Simulation summary

At the r2SCAN level, Ga on Ti's site in amorphous Ru50Ti50 (mean over sites) (remark: not checked against measurements; a learned potential made the glass; only 1 site gave a value) shows an energy of substitution with Ga and Ti chemical potentials taken from the bulk elements of 0.05 eV.
At the RPBE on r²SCAN geometries level, Bi substituting for Ni in amorphous Ni55W45 (arithmetic mean over sites) (remark: not checked against measurements; a learned potential made the glass) shows an energy of substitution with Bi and Ni chemical potentials taken from the bulk elements of 2.59 eV.
At the rev-vdW-DF2 level, Zr_W in WSi2(112) (tetragonal, Si-terminated, site depth 1.2 Å) (remark: this method missed its lab check on pure metals) shows a Zr-for-W substitution energy vs. solid zirconium and tungsten of -0.46 eV and an energy of segregation from the corresponding site 5.1 Å deep to this site (negative if favorable) of -0.74 eV.
At the r²SCAN+rVV10 on rescaled rev-vdW-DF2 geometries level, Sc in place of one Al atom in the top plane of the Al-terminated γ-TiAl(110) surface (indices of the four-atom cell) (remark: the same calculation in rev-vdW-DF2 missed its lab check on pure metals; the slab may have a lower magnetic state) shows a Sc-for-Al substitution energy vs. solid scandium and aluminum of 0.25 eV and an energy of segregation from the corresponding site 5.5 Å deep to this site (negative if favorable) of -1.52 eV.
According to RPBE on rescaled rev-vdW-DF2 geometries, substitutional H at a site 2.3 Å below the Pd(111) surface (H at the vacancy edge, cost of creating the vacancy included) (remark: the same calculation in rev-vdW-DF2 missed its lab check on pure metals) has a substitution energy of H for Pd, H from gaseous ½ H2, Pd returned to solid Pd of 0.74 eV and an energy of segregation from the corresponding site 4.5 Å deep to this site (negative if favorable) of -0.14 eV.
According to PBEsol on r²SCAN geometries, In substituting for Ta in amorphous Ru37Ta37N26 (arithmetic mean over sites) (remark: not checked against measurements; a learned potential made the glass; only 2 sites gave a value) has an energy of substitution with In and Ta chemical potentials taken from the bulk elements of 2.80 eV.
At the RPBE on rescaled rev-vdW-DF2 geometries level, Pd in place of one Ti atom in the top plane of the Si/Ti-terminated C54-TiSi2(131) surface (axes a < b < c) (remark: the same calculation in rev-vdW-DF2 missed its lab check on pure metals) shows a Pd-for-Ti substitution energy vs. solid palladium and titanium of -0.52 eV and an energy of segregation from the corresponding site 4.6 Å deep to this site (negative if favorable) of -1.64 eV.
At the RPBE on rescaled rev-vdW-DF2 geometries level, substitutional Al on the Ta site 3.3 Å below the N-terminated ε-TaN(10-11) surface (remark: the same calculation in rev-vdW-DF2 missed its lab check on pure metals) shows an Al-for-Ta substitution energy vs. solid aluminum and tantalum of 1.61 eV.
At the RPBE on r²SCAN geometries level, V substituting for Ta in amorphous Ta2N (arithmetic mean over sites) (remark: not checked against measurements; a learned potential made the glass) shows an energy of substitution with V and Ta chemical potentials taken from the bulk elements of -0.17 eV.
At the BEEF-vdW on rescaled rev-vdW-DF2 geometries level, Sc in place of one Ir atom 1.8 Å below the Ir(100) surface (remark: the same calculation in rev-vdW-DF2 missed its lab check on pure metals; the real surface reconstructs, unlike this one) shows a Sc-for-Ir substitution energy vs. solid scandium and iridium of -2.27 eV and an energy of segregation from the corresponding site 3.8 Å deep to this site (negative if favorable) of -0.35 eV.
At the r²SCAN+rVV10 on rescaled rev-vdW-DF2 geometries level, one hydrogen atom incorporated on the zirconium sublattice of ZrSi2 at 4.3 Å below the silicon-terminated (021) face (axes c < a < b, H sits at the side of the vacancy, whose formation is included) (remark: the same calculation in rev-vdW-DF2 missed its lab check on pure metals) shows a substitution energy of H for Zr, H from gaseous ½ H2, Zr returned to solid Zr of 4.88 eV and an energy of segregation from the corresponding site 4.6 Å deep to this site (negative if favorable) of 0.13 eV.
At the rev-vdW-DF2 level, Pd in place of one Ru atom 0.3 Å below the Ru(10-11) surface (remark: this method missed its lab check on pure metals) shows a Pd-for-Ru substitution energy vs. solid palladium and ruthenium of -0.34 eV and an energy of segregation from the corresponding site 4.4 Å deep to this site (negative if favorable) of -0.85 eV.
At the RPBE on rescaled rev-vdW-DF2 geometries level, Rh_Al antisite 2.2 Å below the Al/Rh-terminated RhAl(110) surface (remark: the same calculation in rev-vdW-DF2 missed its lab check on pure metals) shows a Rh-for-Al substitution energy vs. solid rhodium and aluminum of 2.87 eV and an energy of segregation from the corresponding site 4.3 Å deep to this site (negative if favorable) of -0.09 eV.
At the RPBE on rescaled rev-vdW-DF2 geometries level, Ir in place of one Si atom 4.6 Å below the Si-terminated NiSi2(111) surface (remark: the same calculation in rev-vdW-DF2 missed its lab check on pure metals) shows an Ir-for-Si substitution energy vs. solid iridium and silicon of -0.13 eV.
According to rev-vdW-DF2, substitutional Sc at a lattice site 0.7 Å below the stepped Rh(211) surface (remark: this method missed its lab check on pure metals) has a Sc-for-Rh substitution energy vs. solid scandium and rhodium of -2.85 eV and an energy of segregation from the corresponding site 4.5 Å deep to this site (negative if favorable) of -0.95 eV.
At the rev-vdW-DF2 level, substitutional Ti at the Mo site 0.1 Å below the Mo/Si-terminated (110) surface of tetragonal MoSi2 (remark: this method missed its lab check on pure metals) shows a Ti-for-Mo substitution energy vs. solid titanium and molybdenum of -0.48 eV and an energy of segregation from the corresponding site 4.6 Å deep to this site (negative if favorable) of -0.74 eV.
According to r2SCAN, Be substituting for W in amorphous W36Si14N50 (arithmetic mean over sites) (remark: not checked against measurements; a learned potential made the glass) has an energy of substitution with Be and W chemical potentials taken from the bulk elements of -1.08 eV.
According to r²SCAN+rVV10 on rescaled rev-vdW-DF2 geometries, substitutional Ta at a site 5.2 Å below the Mo(111) surface (remark: the same calculation in rev-vdW-DF2 missed its lab check on pure metals) has a Ta-for-Mo substitution energy vs. solid tantalum and molybdenum of -0.39 eV.
At the RPBE on rescaled rev-vdW-DF2 geometries level, Ag in place of one Ti atom 0.2 Å below the TiN(100) surface (Ag relaxes off the site) (remark: the same calculation in rev-vdW-DF2 missed its lab check on pure metals) shows an Ag-for-Ti substitution energy vs. solid silver and titanium of 4.32 eV and an energy of segregation from the corresponding site 4.2 Å deep to this site (negative if favorable) of -2.21 eV.
According to r2SCAN, Nb substituting for Ru in amorphous Ru46W28N26 (arithmetic mean over sites) (remark: not checked against measurements; a learned potential made the glass; only 2 sites gave a value) has an energy of substitution with Nb and Ru chemical potentials taken from the bulk elements of -1.31 eV.
At the r²SCAN+rVV10 on rescaled rev-vdW-DF2 geometries level, H-doped ferromagnetic Ni(100) (one Ni site substituted, 5.2 Å below the surface) (H at the vacancy edge, cost of creating the vacancy included) (remark: the same calculation in rev-vdW-DF2 missed its lab check on pure metals) shows a ΔE_sub for H replacing Ni, gas-phase ½ H2 and ferromagnetic solid Ni references of 1.40 eV.
At the r2SCAN level, Ta substituting for Ru in amorphous Ru46W28N26 (arithmetic mean over sites) (remark: not checked against measurements; a learned potential made the glass; only 2 sites gave a value) shows an energy of substitution with Ta and Ru chemical potentials taken from the bulk elements of -1.44 eV.
At the BEEF-vdW on rescaled rev-vdW-DF2 geometries level, TiSi(210) slab, Si/Ti-terminated, with Si substituted for one Ti atom 0.8 Å below the surface (b < c < a setting) (remark: the same calculation in rev-vdW-DF2 missed its lab check on pure metals) shows a Si-for-Ti substitution energy vs. solid silicon and titanium of 2.84 eV and an energy of segregation from the corresponding site 5.1 Å deep to this site (negative if favorable) of -1.09 eV.
According to RPBE on r²SCAN geometries, Re substituting for Ti in amorphous Ti38B25N37 (arithmetic mean over sites) (remark: not checked against measurements; a learned potential made the glass) has an energy of substitution with Re and Ti chemical potentials taken from the bulk elements of 2.80 eV.